Simulation summary

With r²SCAN+rVV10, we obtain for a surface Mo atom (bonded to 10 Mo, and to O of the adsorbate; 0.1 Å above the adsorbate-free surface's top heavy atom; one of 2 alike) beside intact adsorbed SO2 on bare Mo(110) (coverage 0.89 per nm²) (remark: at best metastable, as a reacted form is lower) a shortest bond length Mo-Mo of 2.64 Å, a longest bond length Mo-Mo of 3.17 Å and a bond length Mo-O (to the adsorbate) of 2.11 Å.